Ge on Si's site next to a vacancy of O in α-quartz SiO2 [P3221] (charge +1, spin 1/2, about C1 symmetry, nucleus: O with 1 Si at 1.61 Å and 1 Ge at 1.75 Å, 1.75 Å from the atom with the most spin, the 2nd highest in isotropic coupling's size of 3 such) was studied in HSE06 (remark: this charge is never the stable one), where its ¹⁷O HFC principal value Aii (lowest in magnitude) equals -71.0 MHz, its oxygen-17 hyperfine interaction tensor eigenvalue with the middle absolute value equals -71.3 MHz, its oxygen-17 hyperfine interaction tensor eigenvalue farthest from zero equals -106 MHz and its core contribution to the ¹⁷O Fermi contact term equals 7.77 MHz.

Within HSE06, Si substituting for Hf (SiHf) in m-hafnium dioxide (charge -1, spin 1/2, about C1 symmetry, nucleus: O with 1 Si at 1.67 Å and 2 Hf at 2.10 to 2.18 Å, 1.67 Å from the atom with the most spin) is found to have a ¹⁷O HFC principal value Aii (lowest in magnitude) of -39.8 MHz, an oxygen-17 hyperfine interaction tensor eigenvalue with the middle absolute value of -40.7 MHz, an oxygen-17 hyperfine interaction tensor eigenvalue farthest from zero of -67.6 MHz and a core contribution to the ¹⁷O Fermi contact term of 6.50 MHz.

A pair made of a native O interstitial and a native O interstitial (O_i–O_i) in sapphire (aluminium oxide) (charge +1, spin 1/2, about C1 symmetry, nucleus: O with 1 O at 1.39 Å and 2 Al at 1.80 to 1.83 Å, part of the defect, 2.14 Å from the atom with the most spin) was studied in HSE06, where its ¹⁷O HFC principal value Aii (lowest in magnitude) equals 6.11 MHz, its oxygen-17 hyperfine interaction tensor eigenvalue with the middle absolute value equals 9.67 MHz, its oxygen-17 hyperfine interaction tensor eigenvalue farthest from zero equals -21.3 MHz and its core contribution to the ¹⁷O Fermi contact term equals 9.00 MHz.

Within HSE06, Ti substituting for Zr (TiZr) in baddeleyite (zirconium oxide) (charge -2, spin 1, about C1 symmetry, nucleus: O with 2 Zr at 1.98 to 2.08 Å and 1 Ti at 2.15 Å, 2.15 Å from the atom with the most spin) is found to have a ¹⁷O HFC principal value Aii (lowest in magnitude) of 0.39 MHz, an oxygen-17 hyperfine interaction tensor eigenvalue with the middle absolute value of 1.35 MHz, an oxygen-17 hyperfine interaction tensor eigenvalue farthest from zero of 2.30 MHz and a core contribution to the ¹⁷O Fermi contact term of -0.41 MHz.

F on O's site next to Li on Zn's site in InGaZnO4 [P2/m] (Ga and Zn ordered in rows, charge +1, spin 1/2, on the O site with 3 In and 1 Zn at a mean 2.12 Å, about Cs symmetry, nucleus: O with 1 Ga at 1.93 Å and 3 In at 2.20 to 2.29 Å, 2.73 Å from the atom with the most spin, mean of 2 alike) was studied in HSE06, where its ¹⁷O HFC principal value Aii (lowest in magnitude) equals 4.86 MHz, its oxygen-17 hyperfine interaction tensor eigenvalue with the middle absolute value equals 4.98 MHz, its oxygen-17 hyperfine interaction tensor eigenvalue farthest from zero equals -16.9 MHz and its core contribution to the ¹⁷O Fermi contact term equals 6.04 MHz.

Within HSE06, an O vacancy (VO) in HZO (HfZrO4) [Pc] (polar orthorhombic phase, Hf and Zr in alternate (001) planes, charge +1, spin 1/2, on the O site with 1 Hf and 2 Zr at a mean 2.11 Å, about C1 symmetry, nucleus: O with 2 Zr at 2.06 to 2.13 Å and 1 Hf at 2.15 Å, 2.13 Å from the atom with the most spin) is found to have a ¹⁷O HFC principal value Aii (lowest in magnitude) of -5.58 MHz, an oxygen-17 hyperfine interaction tensor eigenvalue with the middle absolute value of -5.74 MHz, an oxygen-17 hyperfine interaction tensor eigenvalue farthest from zero of -15.2 MHz and a core contribution to the ¹⁷O Fermi contact term of 2.24 MHz.